DFT results

Ti₂CSn MAX phase by PET-OMat-S (machine-learned potential) → volume 15 Å³/atom
Na4AgI5 in R-3m by PBEsol → volume 31 Å³/atom
Fr2Ni2Br3Cl3 in R-3m by HSE06 → magnetic moment 0.4 μB/atom
BaPtPb3 in I4mm by BEEF-vdW → volume 32 Å³/atom
Ca₃Sc₃Si₂TaO₁₄ in #150 by MACE-MPA-0 (machine-learned potential) → formation energy -3.3 eV/atom
HgZn2Cd2STe4 in P1, P1 order with 50% unlike pairs by WC (remark: doubtful: it includes the strain energy of another functional's geometry) → energy relative to the C2 order 9.499 meV/atom
Sn₃Cd₂S₅ in #160 by r2SCAN+rVV10 → density 4.851 g/cm³, mean distance to the nearest neighbour 2.619 Å, lattice constant a 4.076 Å, lattice constant c 52.90 Å, mean distance from the Sn site to its 3 nearest neighbours 2.729 Å
BaVAsO6 in P-31c by PBEsol → formation energy -2.2 eV/atom